bare TiN(100), MoOCl4 adsorbed on a full inhibitor layer of butanal (bound by butanal → C4H7O* + ½ H2; 5.6 per nm²), less one molecule per cell,, 1.78 nm² cell, gas at 10 Pa by transition-state theory on r²SCAN+rVV10 (remark: not checked against measurements; its electronic state is in doubt; the adsorbed precursor is ionized, so this holds only at about one per cell; with estimated vibrations) → log10 of the equilibrium fractional coverage by the intact molecule, ignoring reactions (400 °C) -0.3
amorphous SiO2 with 4.1 OH per nm², CF3COOH adsorbed, 1.45 nm² cell, gas at 10 Pa by transition-state theory on rev-vdW-DF2//r²SCAN+rVV10 (remark: not checked against measurements; one patch of a glass that a learned potential made; the slab has a lower form) → log10 of the equilibrium fractional coverage by the intact molecule, ignoring reactions (250 °C) -5.5